First-principles data

2-atom Ru cluster on α-cristobalite SiO$_{2}$(101) with 4.9 Cl per 100 Å², no reaction with the surface by rev-vdW-DF2 (remark: the same calculation in r2SCAN+rVV10 missed its lab check; rests on an intact structure that is metastable against reacting with the surface; the flat form may be barely stable, or a saddle; its magnetic state differs between methods) → energy difference between heaped or upright and flat-lying structures (former minus latter) 0.10 eV